First-principles data

ωB97M-V//ωB97X-D3(BJ) predicts that gaseous InH3(NMe3) (name: trihydrido(trimethylamine)indium) (remark: the ion is at best metastable) has an In 5p component of the MO hosting the attached electron after dissociation of the anion of 75 %, an In 5s component of the MO hosting the attached electron after dissociation of the anion of 12 %, a H 1s component of the MO hosting the attached electron after dissociation of the anion of 9 % and a ⟨r²⟩^(1/2) of the extra electron's orbital in the dissociated anion of 2.2 Å.